Calculated properties

ωB97M-V/SMD//B3LYP-D4 with no outer waters predicts that [WOF$_{3}$(OH)$_{2}$]²⁻ in aqueous solution (octahedral, one unpaired electron) has a HOMO energy of -7.032 eV, a LUMO energy (may be a diffuse state) of 1.032 eV, a continuum solvation energy of -903.3 kJ/mol and a dipole moment (about the center of mass) of 5.94 D.